Task: estimate the r²SCAN result for YAgSn2S4 in P2/m (ε_[001] = -1%, uniaxial).
Answer: E_strained − E_unstrained 0.540 meV atom⁻¹ and uniaxial stress (+ tensile, − compressive) -0.744 GPa

Task: estimate the MACE-MPA-0 (machine-learned potential) result for LiAuH2 in R-3m (ε_[11-20] = -1%, uniaxial).
Answer: E_strained − E_unstrained 0.104 meV atom⁻¹ and uniaxial stress (+ tensile, − compressive) -0.296 GPa

Task: estimate the PBEsol result for PbO2 in I41/amd (-1.5% biaxial strain in the (100) plane).
Answer: E_strained − E_unstrained 4.588 meV atom⁻¹, average of the two in-plane principal stresses (tension taken as positive) -3.155 GPa and D(E) averaged from about 0.2 eV below to about 0.2 eV above E_F 0.420 states/eV per atom

Task: estimate the r²SCAN result for AlZn3 in R-3m (+1.5% biaxial strain in the (0001) plane) (remark: doubtful: the k-mesh, or the interpolation on it, may be too coarse).
Answer: E_strained − E_unstrained 3.257 meV atom⁻¹ and average of the two in-plane principal stresses (tension taken as positive) 1.547 GPa

Task: estimate the PBEsol result for Al2SiS in I-42d (-1% uniaxial strain along [100]).
Answer: E_strained − E_unstrained 0.382 meV atom⁻¹ and uniaxial stress (+ tensile, − compressive) -0.525 GPa

Q: What does PET-MAD-S 1.6 (machine-learned potential) give for Sc2AlF9 in P-3m1 (under biaxial strain of -0.8% in the (0001) plane)?
A: The E_strained − E_unstrained is 0.642 meV atom⁻¹ and the average of the two in-plane principal stresses (tension taken as positive) is -0.891 GPa.

Task: estimate the LDA result for MgBi2Te4 in R-3m (sheared by +3.6% between the [0001] and [1-100] axes).
Answer: E_strained − E_unstrained 3.828 meV atom⁻¹ and shear component of the stress tensor 1.112 GPa

Q: What does PBEsol give for Cs2GeF2Cl4 in I4/mmm (+1% biaxial strain in the (001) plane)?
A: The E_strained − E_unstrained is 0.231 meV atom⁻¹ and the average of the two in-plane principal stresses (tension taken as positive) is 0.130 GPa.

Task: estimate the LDA result for NaAgF2 in P2_1/m (ε_[100] = +2%, uniaxial).
Answer: E_strained − E_unstrained 1.269 meV atom⁻¹ and uniaxial stress (+ tensile, − compressive) 1.635 GPa

Q: What does PBEsol give for InGaB2N4 in Amm2 (uniaxial strain ∥ [010]: +3.6%, transverse dimensions constant)?
A: The E_strained − E_unstrained is 12.96 meV atom⁻¹ and the uniaxial stress (+ tensile, − compressive) is 11.77 GPa.

Q: What does r²SCAN give for Mg2Hg4Se5S in Cm (under biaxial strain of +0.75% in the (100) plane)?
A: The E_strained − E_unstrained is 0.660 meV atom⁻¹ and the average of the two in-plane principal stresses (tension taken as positive) is 0.511 GPa.

Task: estimate the PBEsol result for Cd5ZnSeS3Te2 in Cm (under biaxial strain of -1% in the (010) plane).
Answer: E_strained − E_unstrained 1.309 meV atom⁻¹ and average of the two in-plane principal stresses (tension taken as positive) -0.763 GPa

Q: What does PBEsol give for MgZn2S3 in I-4m2 (sheared by +0.75% between the [001] and [110] axes)?
A: The E_strained − E_unstrained is 0.126 meV atom⁻¹ and the shear component of the stress tensor is 0.266 GPa.

Task: estimate the r²SCAN result for MgGa2SiN4 in I-42m (under biaxial strain of +3% in the (001) plane).
Answer: E_strained − E_unstrained 12.99 meV atom⁻¹ and average of the two in-plane principal stresses (tension taken as positive) 6.276 GPa

Q: What does r²SCAN give for InAlSb2 in P3m1 (under biaxial strain of +4.5% in the (11-20) plane)?
A: The E_strained − E_unstrained is 39.31 meV atom⁻¹ and the average of the two in-plane principal stresses (tension taken as positive) is 4.055 GPa.

Task: estimate the spline MEAM (force field) result for open-framework silicon (Si24) in Cmcm (ε_[010] = -0.8%, uniaxial).
Answer: E_strained − E_unstrained 0.953 meV atom⁻¹ and uniaxial stress (+ tensile, − compressive) -1.795 GPa

Q: What does Stillinger-Weber (force field) give for Cd3HgZn2Te6 in Cm (+3% biaxial strain in the (100) plane)?
A: The E_strained − E_unstrained is 10.98 meV atom⁻¹ and the average of the two in-plane principal stresses (tension taken as positive) is 1.803 GPa.

Task: estimate the PBEsol+D3(BJ) result for LaFBr2 in P6_3/mmc (ε_[11-20] = +1.5%, uniaxial) (remark: doubtful: it relaxed to a cell whose proportions differ from the given one's by over 8%).
Answer: E_strained − E_unstrained 1.359 meV atom⁻¹ and uniaxial stress (+ tensile, − compressive) 1.134 GPa

Task: estimate the optB88-vdW result for Si2CSn in Fmm2 (+2.4% biaxial strain in the (001) plane).
Answer: E_strained − E_unstrained 12.44 meV atom⁻¹ and average of the two in-plane principal stresses (tension taken as positive) 4.108 GPa

Q: What does PET-MAD-S 1.6 (machine-learned potential) give for Ag8SF6 in R-3 (under biaxial strain of +1% in the (10-10) plane)?
A: The E_strained − E_unstrained is 0.157 meV atom⁻¹ and the average of the two in-plane principal stresses (tension taken as positive) is 0.190 GPa.

Task: estimate the PBEsol+D3 result for gamma′-gallium selenide (under biaxial strain of -3% in the (0001) plane).
Answer: E_strained − E_unstrained 16.77 meV atom⁻¹ and average of the two in-plane principal stresses (tension taken as positive) -3.882 GPa

Q: What does rVV10 give for NbOClBr2 in C2 (ε_[100] = -2.4%, uniaxial)?
A: The E_strained − E_unstrained is 1.291 meV atom⁻¹ and the uniaxial stress (+ tensile, − compressive) is -0.714 GPa.

Task: estimate the PET-OMat-S+D3(BJ) (machine-learned potential) result for YScAl2N4 in C2/m (under biaxial strain of +4.5% in the (001) plane).
Answer: E_strained − E_unstrained 37.36 meV atom⁻¹ and average of the two in-plane principal stresses (tension taken as positive) 11.88 GPa

Q: What does PET-OMAD-S (machine-learned potential) give for 2H-SiC in P63mc (+2.4% shear strain between [11-20] and [1-100])?
A: The E_strained − E_unstrained is 3.457 meV atom⁻¹ and the shear component of the stress tensor is 4.469 GPa.

Task: estimate the PBEsol result for CuPt-ordered Ga2PAs (under biaxial strain of -0.5% in the (0001) plane).
Answer: E_strained − E_unstrained 0.770 meV atom⁻¹ and average of the two in-plane principal stresses (tension taken as positive) -0.907 GPa

Task: estimate the PET-OMat-S (machine-learned potential) result for Ga3AlP2Sb2 in P3m1 (ε_[11-20] = -2%, uniaxial).
Answer: E_strained − E_unstrained 2.744 meV atom⁻¹ and uniaxial stress (+ tensile, − compressive) -1.752 GPa

Task: estimate the r2SCAN+D3(BJ)-ATM result for Sn3GeSi6 in R3m (sheared by +3.38% between the [0001] and [11-20] axes).
Answer: E_strained − E_unstrained 3.785 meV atom⁻¹ and shear component of the stress tensor 1.471 GPa

Q: What does MACE-MPA-0 (machine-learned potential) give for stannite Cu2HgSnS4 (under biaxial strain of +1.5% in the (001) plane, other dimensions fixed)?
A: The E_strained − E_unstrained is 3.848 meV atom⁻¹ and the average of the two in-plane principal stresses (tension taken as positive) is 1.809 GPa.

Q: What does r²SCAN give for zinc-blende gallium arsenide (ε_[001] = +4.5%, uniaxial)?
A: The E_strained − E_unstrained is 12.64 meV atom⁻¹ and the uniaxial stress (+ tensile, − compressive) is 4.136 GPa.

Q: What does r²SCAN give for Mg2SeTe in R-3m (under biaxial strain of -2.4% in the (0001) plane)?
A: The E_strained − E_unstrained is 11.12 meV atom⁻¹ and the average of the two in-plane principal stresses (tension taken as positive) is -3.292 GPa.

Task: estimate the PBEsol result for Rb4Li2BiSb in Amm2 (ε_[001] = -3%, uniaxial).
Answer: E_strained − E_unstrained 1.874 meV atom⁻¹ and uniaxial stress (+ tensile, − compressive) -0.505 GPa

Task: estimate the r²SCAN result for TiAg3 in P6_3/mmc (under biaxial strain of +2% in the (0001) plane, other dimensions fixed) (remark: doubtful).
Answer: E_strained − E_unstrained 10.14 meV atom⁻¹ and average of the two in-plane principal stresses (tension taken as positive) 4.276 GPa